Computed values

Crystal	System	Method	Remark	net magnetic moment (spin only) in charge state 0 [μB]	Minimum cross-vacancy Si-Ge distance, q = 0 [Å]
silicon vacancy (V_Si) near the interface of SiO2 with (001)-oriented Si0.75Ge0.25 coherently strained to silicon	2.2 Å from interface 1 on the Si0.75Ge0.25 side, at a site with 1 Ge and 3 Si nearest neighbours	hybrid DFT (HSE06)	one site in one model	0.00	2.49